{"compound": "MgSn3Zn2O6", "space_group": "Cm, No. 8", "system": "neutral Vac_Zn (site 2 of 2), 24-atom cell, μ_i = μ_i(pure element)", "method": "LDA", "remark": "doubtful: it includes the strain energy of another functional's geometry", "formation enthalpy [eV]": 4.52}
{"compound": "TiAgCuAl", "space_group": "P4mm, No. 99", "system": "neutral Al_Ag, 32-atom cell, μ_i = μ_i(pure element)", "method": "PBEsol", "remark": "doubtful", "formation enthalpy [eV]": -0.89}
{"compound": "Al3B3P4As2", "space_group": "Cm, No. 8", "system": "neutral Vac_As (4-fold site), 48-atom cell, μ_i = μ_i(pure element)", "method": "HSE06", "remark": "doubtful: it includes the strain energy of another functional's geometry", "formation enthalpy [eV]": 1.46}
{"compound": "AgCu2Al", "space_group": "P4mm, No. 99", "system": "neutral Vac_Cu (8-fold site), 32-atom cell, μ_i = μ_i(pure element)", "method": "r2SCAN+SOC", "formation enthalpy [eV]": 0.80}
{"compound": "ScPtGa", "space_group": "P-6m2, No. 187", "system": "neutral Vac_Ga, 36-atom cell, μ_i = μ_i(pure element)", "method": "PET-OMAD-S (machine-learned potential)", "formation enthalpy [eV]": 2.13}
{"compound": "TiMn2Al", "space_group": "P4/mmm, No. 123", "system": "neutral Ti_Al, 32-atom cell, μ_i = μ_i(pure element)", "method": "r2SCAN+rVV10", "remark": "doubtful: it includes the strain energy of another functional's geometry", "formation enthalpy [eV]": 0.87}
{"compound": "CuTi2O5", "space_group": "C2/c, No. 15", "system": "neutral Vac_Cu, 32-atom cell, μ_i = μ_i(pure element)", "method": "PBEsol", "formation enthalpy [eV]": 1.91}
{"compound": "ordered MoSe1.5Te0.5", "space_group": "P3m1, No. 156", "system": "neutral Mo_Se (site 2 of 3), 24-atom cell, μ_i = μ_i(pure element)", "method": "LAK", "remark": "doubtful: it includes the strain energy of another functional's geometry", "formation enthalpy [eV]": 4.58}